First-principles data

According to rev-vdW-DF2, the Langmuir–Hinshelwood step MoO₂Cl₂* + H* → MoO₂Cl* + HCl* on the (110) surface of Mo precovered with 10.7 H per nm² (in-plane cell area 1.12 nm²) (remark: this method missed its lab check on clean surfaces' barriers; the layer rearranges into a higher form than its reference, and a lower one may exist; it may split as it lands; only an estimate, as no saddle converged) has an activation barrier from reactants adsorbed at infinite separation of 2.15 eV.

At the r2SCAN+rVV10//rev-vdW-DF2 level, H₂(ads) + Cl(ads) → HCl(ads) + H(ads) on Al-terminated Al₃Ta(110) (remark: the same calculation in rev-vdW-DF2 missed its lab check) shows an activation barrier from reactants adsorbed at infinite separation of 1.48 eV.

According to r2SCAN+rVV10//rev-vdW-DF2, *Ir(CH₂CHCH₂)(CO)₃ + *O → *Ir(CH₂CCH₂)(CO)₃ + *OH on Ir(211) (remark: the same calculation in rev-vdW-DF2 missed its lab check; the barrier may be far too high, as the path may not begin at the reactant's lowest pose; probably too high; only an estimate, as no saddle converged) has an activation barrier from reactants adsorbed at infinite separation of 0.79 eV.

According to RPBE//rev-vdW-DF2, Al(N(CH₃)₂)3 + NiCl₂ → Al(N(CH₃)₂)3Cl + NiCl (all species adsorbed, NiAl(110), Al/Ni termination) (remark: only an estimate, as no saddle converged) has an activation barrier from reactants adsorbed at infinite separation of 1.01 eV.

At the RPBE//rev-vdW-DF2 level, *Rh(CH₃)(CO)₂ + *H → *Rh(CO)₂ + *CH₄ on Rh(211) shows an activation barrier from reactants adsorbed at infinite separation of 0.56 eV.

According to optB88-vdW//rev-vdW-DF2, conversion of surface-bound cyclo[C(CC)CCC(CH₂)CHCH] to cyclo[C(CC)CCC(CH)CHCH] by O adatoms, with OH* as co-product, on Ru(10-15) (remark: the same calculation in rev-vdW-DF2 missed its lab check) has an activation barrier from reactants adsorbed at infinite separation of 2.15 eV.

At the optB88-vdW//rev-vdW-DF2 level, the reaction MoO2Br2* + SiH3* → MoO2Br* + SiH3Br* on Si-terminated hexagonal MoSi2(10-11) (remark: the same calculation in rev-vdW-DF2 missed its lab check) shows an activation barrier from reactants adsorbed at infinite separation of 1.35 eV.

According to RPBE//rev-vdW-DF2, the reaction Ir(Me-amd)* + H* → Ir* + HMe-amd* on Si-terminated IrSi(011) (axes b < a < c) (HMe-amd: N,N'-dimethylacetamidine, Me-amd: N,N'-dimethylacetamidinate) (remark: the saddle is only one stage's, and another may be higher; a lower minimum lies just before the saddle; DFT didn't follow the whole path) has an activation barrier from reactants adsorbed at infinite separation of 1.05 eV.

At the RPBE//rev-vdW-DF2 level, the reaction Ti(C2H5)CpCl2* + H* → TiCpCl2* + C2H6* on Al-terminated γ-TiAl(110) (remark: the barrier may be far too high, as the path may not begin at the reactant's lowest pose) shows an activation barrier from reactants adsorbed at infinite separation of 1.16 eV.

According to RPBE//rev-vdW-DF2, the reaction Pt(MeCp)(CH3)3* + H* → Pt(CH3)3* + MeCpH* on Si-terminated PtSi(011) (axes b < a < c) (MeCpH: 1-methylcyclopentadiene) (remark: the saddle is only one stage's, and another may be higher; a much lower path may exist; DFT didn't follow the whole path) has an activation barrier from reactants adsorbed at infinite separation of 1.67 eV.

According to r2SCAN+rVV10//rev-vdW-DF2, the reaction SiI* + H* → HI* + Si* on Si-terminated tetragonal WSi2(112) (remark: the same calculation in rev-vdW-DF2 missed its lab check; only an estimate, as no saddle converged) has an activation barrier from reactants adsorbed at infinite separation of 1.63 eV.

According to RPBE//rev-vdW-DF2, the reaction Ti(CH3CH(CH3)O)4* + H* → Ti(CH3CH(CH3)O)3* + CH3CH(CH3)OH* on Si-terminated C54-TiSi2(111) (remark: the saddle is only one stage's, and another may be higher; DFT didn't follow the whole path) has an activation barrier from reactants adsorbed at infinite separation of 1.63 eV.

At the r2SCAN+rVV10//rev-vdW-DF2 level, the elementary step Al(CH₃)₂ClF* + RhF₅* → Rh(CH₃)F₅* + Al(CH₃)ClF* on Al/Rh-terminated RhAl(110) (remark: the same calculation in rev-vdW-DF2 missed its lab check; only an estimate, as no saddle converged; further bonds break past the saddle; the top lies below the separated reactants or products) shows an activation barrier from reactants adsorbed at infinite separation of 0.85 eV.

According to optB88-vdW//rev-vdW-DF2, MoNF₂* + H* → MoNF* + HF* on the Mo/N-terminated β-Mo₂N(001) surface (remark: the same calculation in rev-vdW-DF2 missed its lab check) has an activation barrier from reactants adsorbed at infinite separation of 1.83 eV.

At the optB88-vdW//rev-vdW-DF2 level, the reaction Ta(N(CH3)2)(NH)* + H* → Ta(NH)* + HN(CH3)2* on N-terminated ε-TaN(10-11) (remark: the same calculation in rev-vdW-DF2 missed its lab check; the saddle is only one stage's, and another may be higher; DFT didn't follow the whole path) shows an activation barrier from reactants adsorbed at infinite separation of 2.11 eV.

According to r2SCAN+rVV10//rev-vdW-DF2, the reaction dmap* + N2H4* → Hdmap* + NH2NH* on Cu(111) (Hdmap: 1-dimethylamino-2-propanol, dmap: 1-dimethylamino-2-propoxide) (remark: the same calculation in rev-vdW-DF2 missed its lab check) has an activation barrier from reactants adsorbed at infinite separation of 0.84 eV.

At the optB88-vdW//rev-vdW-DF2 level, the reaction CoCp2* + H* → Co(Cp)* + CpH* on Co/Si-terminated CoSi(100) (remark: the same calculation in rev-vdW-DF2 missed its lab check; the path may rise further; only an estimate, as no saddle converged) shows an activation barrier from reactants adsorbed at infinite separation of 1.68 eV.

According to RPBE//rev-vdW-DF2, the conversion of Sc(CH₃CH(CH₂)CH₃)I2 + H to ScI₂ + CH₃CH(CH₃)CH₃ (all species adsorbed) on the Al/Sc termination of Al₃Sc(111) (remark: the saddle is only one stage's, and another may be higher; DFT didn't follow the whole path) has an activation barrier from reactants adsorbed at infinite separation of 0.71 eV.